First-principles data

With HSE06 on r2SCAN geometries, we obtain for the antiphase boundary on (110) in cubic AlP (space group F-43m, #216) (rigidly shifted along the boundary plane from the ideal structure, periodicity 29 Å) (remark: not checked against measurements) a calculated band gap narrowing of 0.710 eV, a valence band edge relative to the perfect crystal's of 0.640 eV, a conduction band edge relative to the perfect crystal's of -0.070 eV and a calculated band gap without the fault of 2.281 eV.

Calculations on the intrinsic stacking fault on (111) in cubic SiC (space group F-43m, #216) (ε_∥ = +2% (biaxial, in-plane, tension positive), repeat distance 50 Å) with HSE06 on r2SCAN geometries (remark: not checked against measurements; a shift away from the gap comes only from the repetition; not converged with the faults' spacing) yield a calculated band gap narrowing of -0.003 eV, a valence band edge relative to the perfect crystal's of 0.015 eV and a conduction band edge relative to the perfect crystal's of 0.018 eV.

With TASK on r2SCAN geometries, we obtain for the intrinsic stacking fault on (111) in cubic C (space group Fd-3m, #227) (repeat distance 47 Å) (remark: not checked against measurements; a shift away from the gap comes only from the repetition) a calculated band gap narrowing of 0.011 eV, a valence band edge relative to the perfect crystal's of 0.048 eV and a conduction band edge relative to the perfect crystal's of 0.036 eV.

Calculations on the I3 (T2) stacking fault on (0001) in hexagonal ZnO (space group P63mc, #186) (repeat distance 52 Å) with TASK on r2SCAN geometries (remark: not checked against measurements) yield a calculated band gap narrowing of 0.073 eV, a valence band edge relative to the perfect crystal's of 0.040 eV and a conduction band edge relative to the perfect crystal's of -0.033 eV.